DFT results

Crystal & Symmetry & System & Functional & Remark & Result \\
\hline
Li2InN & Cmcm & - & LDA & doubtful: it relaxed to a cell whose proportions differ from the given one's by over 8% & density of states N(E) averaged over approximately E_F ± 0.2 eV 0.190 states/eV per atom \\
Au6InSn & Pmm2 & on the lattice of Cu6InSn & PBE & doubtful & density of states N(E) averaged over approximately E_F ± 0.2 eV 0.309 states/eV per atom \\
C15 YIr2 & Fd-3m & - & PBEsol & - & density of states N(E) averaged over approximately E_F ± 0.2 eV 0.606 states/eV per atom \\
hcp Sn & P63/mmc & - & optB88-vdW & - & density of states N(E) averaged over approximately E_F ± 0.2 eV 0.553 states/eV per atom \\
CoPtCu2 & P2/m & - & WC & - & density of states N(E) averaged over approximately E_F ± 0.2 eV 0.992 states/eV per atom; mean Fermi speed 2.803 10⁵ m/s; spin polarization near the Fermi level -56.44 %; largest on-site spin moment 1.705 μB \\
LaCeCu2Sn2 & P-3m1 & +3% biaxial strain in the (11-20) plane, other dimensions held & PBE & doubtful & density of states N(E) averaged over approximately E_F ± 0.2 eV 1.672 states/eV per atom; strain-induced change in total energy 18.98 meV/atom \\
TaSnSe4 & P-3m1 & - & PBE+D3(BJ) & - & density of states N(E) averaged over approximately E_F ± 0.2 eV 0.341 states/eV per atom; G_Hill 25.60 GPa; Young's modulus (Voigt–Reuss–Hill average) 63.44 GPa; elastic modulus C11 122.5 GPa; elastic modulus C12 30.80 GPa; elastic modulus C13 14.08 GPa \\
Mg3Na2P2S & P4/mmm & - & optB86b-vdW & - & density of states N(E) averaged over approximately E_F ± 0.2 eV 0.192 states/eV per atom \\